At the PET-OMat-S (machine-learned potential) level, Na2ThAs2 [#164] (+2.4% (11-20) biaxial strain) shows an elastic strain energy of 7.275 meV atom⁻¹ and a mean biaxial stress (tension positive) of 1.718 GPa. According to MACE-MPA-0 (machine-learned potential), RhSn2 [#140] ((110) plane strained biaxially by +3%, remaining dimensions unchanged) has an elastic strain energy of 25.73 meV atom⁻¹ and a mean biaxial stress (tension positive) of 6.195 GPa. According to MACE-MPA-0 (machine-learned potential), La6LuScO2 [Fm-3m] (-1% biaxial strain in the (001) plane) has an elastic strain energy of 1.372 meV atom⁻¹ and a mean biaxial stress (tension positive) of -0.814 GPa. According to r2SCAN meta-GGA, InGaAlN3 [#156] (-1% (11-20) biaxial strain) has an elastic strain energy of 3.142 meV atom⁻¹ and a mean biaxial stress (tension positive) of -3.787 GPa. At the DFT (PBEsol) level, MgZnSSe [#160] (+1.5% (10-10) biaxial strain) shows an elastic strain energy of 3.033 meV atom⁻¹ and a mean biaxial stress (tension positive) of 1.430 GPa. According to GFN1-xTB (tight binding), B2PAs [I-42d] (-0.8% biaxial strain in the (100) plane) has an elastic strain energy of 1.666 meV atom⁻¹ and a mean biaxial stress (tension positive) of -2.715 GPa. At the r²SCAN+D4 level, GaAs [#136] (+2.4% (001) biaxial strain) shows an elastic strain energy of 11.40 meV atom⁻¹ and a mean biaxial stress (tension positive) of 3.107 GPa. According to DFT (PBEsol), Fr5CuO2Po [#123] (+0.5% axial strain in the [110] direction) has an elastic strain energy of 0.049 meV atom⁻¹ and an applied uniaxial stress (σ > 0 for tension) of 0.084 GPa. At the PET-OMAD-S (machine-learned potential) level, BaAg2SiSe4 [#121] (+1% (001) biaxial strain) shows an elastic strain energy of 1.182 meV atom⁻¹ and a mean biaxial stress (tension positive) of 0.756 GPa. According to rVV10, Bi4As2Se3 [P-3m1] (-3% uniaxial strain along [1-100], other dimensions held) has an elastic strain energy of 8.299 meV atom⁻¹ and an applied uniaxial stress (σ > 0 for tension) of -3.112 GPa. At the DFT-LDA level, MgGeP2 [I-42d] (+0.8% uniaxial strain along [001]) shows an elastic strain energy of 0.162 meV atom⁻¹ and an applied uniaxial stress (σ > 0 for tension) of 0.320 GPa. At the r2SCAN meta-GGA level, ZnCd4S2Se3 [#160] (-1% (0001) biaxial strain) shows an elastic strain energy of 1.479 meV atom⁻¹ and a mean biaxial stress (tension positive) of -0.915 GPa.